crystal  space group  method  result
HoAlTeO6  P-31c  DFT (r2SCAN)  energy separation between the two highest valence bands 0.00 eV
intermetallic Hf2Cu2Zn  No. 127  DFT (r2SCAN)  electronic density of states N(EF) with SO coupling 0.58 per eV per atom; E_coh (SOC) 4.44 eV/atom